Simulation summary

Sr4ZnCd (P4/nmm) / PET-MAD-S 1.6 (machine-learned potential) (remark: without LO-TO splitting) / ω_max(Γ): 112 cm^-1